* one H atom on free-standing monolayer h-BN with a four-atom hole (one N and its three neighbours) whose 6 rim atoms each carry one H: r2SCAN+rVV10 (remark: r2SCAN+rVV10 missed the one such barrier measured; changing places with one of the sheet's atoms may be far easier) energy barrier for passing through the sheet from the landing site 0.12 eV, saddle-point energy for passage through the sheet relative to the isolated atom 0.01 eV, transition-state energy for passing through the sheet, relative to ½ H2 2.34 eV, energy relative to an adatom on the pristine sheet, at the transition state for passing through 0.08 eV
* single Pb atom on freestanding 1T-HfSe2 monolayer with one Se vacancy in the top Se layer: HSE06+rVV10 on r2SCAN+rVV10 geometries (remark: not checked against measurements; may not be converged; assumes that the spin changes freely) energy barrier for penetration through the sheet from above, measured from the landing site 3.84 eV, penetration barrier from below, relative to the landing site 2.41 eV
* single Ca atom on freestanding InSe monolayer with one Se vacancy in the top Se layer: RPBE on r2SCAN+rVV10 geometries (remark: not checked against measurements; from below, a trap on the path costs more to leave; leaving the opening costs more) energy barrier for penetration through the sheet from above, measured from the landing site 1.35 eV, penetration barrier from below, relative to the landing site 1.82 eV
* one Nb atom on free-standing monolayer 1H-MoSe2 with O in place of one Se of the upper face: rev-vdW-DF2 on r2SCAN+rVV10 geometries (remark: not checked against measurements; a trap on the path costs more to leave; from below, a trap on the path costs more to leave; the highest hop lies on one face, not in the crossing; assumes that the spin changes freely) energy barrier for penetration through the sheet from above, measured from the landing site 0.96 eV, penetration barrier from below, relative to the landing site 0.16 eV